According to r2SCAN meta-GGA, tetragonal Al$_2$Mn$_2$LaB (P4/mmm) has a shear modulus G of 69 GPa and a Young modulus of 165 GPa.
At the r2SCAN+rVV10 level, orthorhombic SnPb$_2$O$_4$ (Pbam) shows a shear modulus G of 16 GPa and a Young modulus of 43 GPa.
At the r2SCAN+rVV10 level, triclinic Ru$_2$MgO$_8$ (P1) shows a shear modulus G of 6 GPa and a Young modulus of 17 GPa.
At the r2SCAN meta-GGA level, tetragonal RuMn$_3$H (P4/mmm) shows a shear modulus G of 64 GPa and a Young modulus of 165 GPa.